DFT results

| crystal | case | functional | remark | shortest bond from adsorbate Co to surface Si [Å] | shortest bond from adsorbate Co to surface Co [Å] | Co-N bond length within the adsorbate [Å] | N-O bond length within the adsorbate [Å] |
|---|---|---|---|---|---|---|---|
| adsorbed Co(NO) on Si-terminated CoSi₂(111) carrying 2.7 pre-adsorbed Co per nm² | 1.12 nm² surface supercell | rev-vdW-DF2 | the program warned about an electronic state | 2.30 | 2.63 | 1.64 | 1.17 |